formula	space group	system	method	remark	result	lab value
AlN in the flat-layer P6_3/mmc-type hexagonal structure (planarity imposed), with Mg on 33.3% and Ta on 16.7% of cation sites	-	stress-free, one quasi-random Al24Mg16Ta8N48 cell	r2SCAN+rVV10	not checked against measurements	unit-cell parameter a 3.448 Å; unit-cell parameter c 4.237 Å	-
wurtzite AlN with Ca on 4.17% of the cation sites and Ti on 4.17% of the cation sites	-	stress-free, one quasi-random Al44Ca2Ti2N48 cell	DFT (r2SCAN)	not checked against measurements	unit-cell parameter a 3.145 Å; unit-cell parameter c 5.005 Å	-
rutile TiO2 with 1 Ca for Ti and 2 interstitial H in 16 formula units	-	lowest arrangement found, stress-free, space group P1, the ideal rutile cell's axes a ≤ b	DFT-PBEsol	not checked against measurements; the rutile cell can't hold a distortion that may lower it	cell parameter a 4.570 Å; cell parameter along the b axis 4.705 Å; c-axis length 2.983 Å; V/Z 32.06 Å3; maximum lattice angle deviation from 90° 1.5 degrees	-
wurtzite-type GaN	-	(0001) film at -1% biaxial strain	DFT-PBEsol	not checked against measurements	unit-cell parameter a 3.151 Å; unit-cell parameter c 5.211 Å	-
polar orthorhombic (Pca21) Hf0.5Zr0.5O2 with Ba on 9.38% of the cation sites and compensating vacancies on 4.69% of the O sites	-	stress-free, one quasi-random Zr15Hf14Ba3O61 cell	DFT-PBEsol	not checked against measurements; a more distorted form of the stress-free polar phase is lower	unit-cell parameter a 5.286 Å; unit-cell edge b 5.066 Å; unit-cell parameter c 5.168 Å	-
B-substituted wurtzite AlN (25% cation-site substitution)	-	stress-free, one quasi-random Al36B12N48 cell	DFT-PBEsol	not checked against measurements	unit-cell parameter a 2.979 Å; unit-cell parameter c 4.804 Å	-
cubic ZrAs (zirconium monoarsenide)	Fm-3m	-	DFT (r2SCAN)	the lattice has imaginary phonons at 295 K in one or more functionals	a-axis lattice constant 5.459 Å	a = 5.434 Å (B1)
YMgPd	P-62m	-	DFT (r2SCAN)	-	a-axis lattice constant 7.456 Å; c-axis length 4.047 Å	-